DFT results

tetragonal ordered InSb0.6As0.4 (space group I-4m2), -2.25% biaxial strain in the (001) plane by PBE -> strain normal to the (001) plane 2.338 %
tetragonal O9Pb3Ti2Zr (space group P4mm), -1.5% biaxial strain in the (001) plane by PBEsol -> strain normal to the (001) plane 3.522 %
tetragonal AgGaS2, +3% biaxial strain in the (001) plane by PBE -> strain normal to the (001) plane -4.299 %
tetragonal ordered In0.5Al0.5Sb (space group I-42d), +2% biaxial strain in the (001) plane by PBEsol -> strain normal to the (001) plane -2.134 %
tetragonal Ba2FeNbO6 (space group P4/mmm), -1.5% biaxial strain in the (001) plane by PBEsol (remark: not the ground state) -> strain normal to the (001) plane 1.566 %
tetragonal ordered Sn0.5Ge0.5Te (space group P4/mmm), +3% biaxial strain in the (001) plane by r2SCAN -> strain normal to the (001) plane -0.082 %
ThCr2Si2-type SrPd2Sb2 (space group I4/mmm), +1.5% biaxial strain in the (001) plane by PBEsol -> strain normal to the (001) plane -1.565 %
MgCdGe2P4 (space group I-4), -1.2% biaxial strain in the (001) plane by PBEsol -> strain normal to the (001) plane 1.513 %
α-OPb (space group P4/nmm), -0.5% biaxial strain in the (001) plane by PBE+D3(BJ) (remark: doubtful) -> strain normal to the (001) plane 0.533 %
tetragonal PdSe (space group P4_2/m), +3% biaxial strain in the (001) plane by PBE -> strain normal to the (001) plane -2.991 %
tetragonal AsBiCaMn (space group I4/mmm), +1.5% biaxial strain in the (001) plane by PBE -> strain normal to the (001) plane -1.085 %
Sr2HfTiO6 (space group Amm2), -1.5% biaxial strain in the (001) plane by r2SCAN -> strain normal to the (001) plane 1.147 %